According to r²SCAN, Pt₅SnBi (I4/mmm) has a ΔEf of -0.29 eV/atom.

At the r2SCAN+rVV10 level, Ti₃Ta₃Ru₈Sn₂ (Pm3̄m) shows a ΔEf of -0.52 eV/atom.

According to r²SCAN, TiCuGe (P4/nmm) has a ΔEf of -0.47 eV/atom.

At the r²SCAN level, NaV8S10 (Pm) shows a ΔEf of -1.28 eV/atom.

At the r2SCAN+rVV10 level, Lu₂ZnSe₄ (P3̄m1) shows a ΔEf of -1.69 eV/atom.

At the vdW-DF-cx level, PbBi₂O₄ (C2) shows a ΔEf of -1.18 eV/atom.

At the r²SCAN level, Ru4Ta5O18 (P42/mnm) shows a ΔEf of -2.34 eV/atom.

At the r2SCAN+U level, YMo19O59 (P1) shows a ΔEf of -1.93 eV/atom.

At the r²SCAN level, MnTa₃O₆ (C2/m) shows a ΔEf of -2.58 eV/atom.

According to r²SCAN, LuThGe₂ (Cmcm) has a ΔEf of -0.86 eV/atom.

At the r²SCAN level, FeCo2Ga4 (I4/mmm) shows a ΔEf of -0.12 eV/atom.

According to r2SCAN+rVV10, Ba5Sb4Te3 (I4/mmm) has a ΔEf of -1.31 eV/atom.

At the r²SCAN level, CsHf₅N₆ (R3̄m) shows a ΔEf of -1.65 eV/atom.

At the r²SCAN level, NdErB2N4 (R32) shows a ΔEf of -1.59 eV/atom.

According to r2SCAN+rVV10, MnIn31As31Se (Cm) has a ΔEf of -0.37 eV/atom.

According to r²SCAN, Sr₁₁As₆O₂ (P4̄m2) has a ΔEf of -1.68 eV/atom.